First-principles data

## the aqueous conversion of [Cu(C3H4N2)3(H2O)2]²⁺ (square pyramidal, doublet, ligand bound by 3 ring N, protonated at ring N ×3) to [Cu(C3H4N2)3(H2O)3]²⁺ (octahedral, doublet, ligand bound by 3 ring N, protonated at ring N ×3), balanced by liquid water; ligand, in any protonation state: imidazole
PBE0-D3(BJ)/SMD//B3LYP-D4 with no outer waters results
remark: not checked against measurements
standard Gibbs energy change at 25 °C: 9.6 kJ/mol